Simulation summary

The (110) surface of Ta3Nb4Mn (space group P4/mmm) (11.3 Å film) was studied in HISS (remark: doubtful: it includes the strain energy of another functional's geometry), where its E_surf equals 2.7 J/m². The point defect Sb_Ge (site 4 of 5) in Ge5Si3C6 (space group Cm, no. 8) (1 out of 15) was studied in DFT-PBEsol, where its substitutional energy equals 2.1 eV. SrLa2Cu6(10-10) surface (space group P6/mmm, no. 191) (film 19.1 angstroms in thickness) was studied in hybrid DFT (HSE06), where its computed bandgap equals 0.0 eV. Within r²SCAN+rVV10, InSbGeTe4 (space group R3m, no. 160) is found to have a computed min. direct gap of 0.803 eV. Within hybrid DFT (HSE06), the point defect Br_Te (site 1 of 2) in Zn4S2SeTe (space group P3m1, no. 156) (1 out of 8) is found to have a computed width of the largest electronic gap close to EF of 1.050 eV and a computed electronic gap between occupied and empty levels of 0.000 eV. SrAgCuSi2 (space group I-4m2, no. 119) was studied in hybrid DFT (HSE06), where its electronic DOS in a window of about ±0.4 eV centered on the Fermi energy equals 0.265 states/eV per atom. The (11-20) surface of LaAgSeTe (space group R-3m) (7.1 Å film) was studied in HISS, where its computed bandgap equals 2.3 eV. BaCaO2 (space group P4/mmm) was studied in rigid-ion Morse (force field), where its θD from elastic constants equals 354.7 K.